Simulation summary

Compound, Space group, Case, Method, Result
MgSc3In, "Cmcm, orthorhombic", "(1 1 0) slab, t_film = 9.1 Å", PBEsol, surface energy γ 1.39 J m-2
TiIrSi, "P-62m, hexagonal", -, PBEsol, average DOS within approximately ±0.4 eV of the Fermi level 0.659 states/eV per atom